Hf2MgS4 (Fd-3m) | r²SCAN | energy of formation: -1.65 eV per atom